Computed values

titanium ditelluride (space group P63mc, hexagonal), +4.5% biaxial strain parallel to (0001)
functional: N12-SX
average DOS within approximately ±0.2 eV of the Fermi level: 0.316 states/eV per atom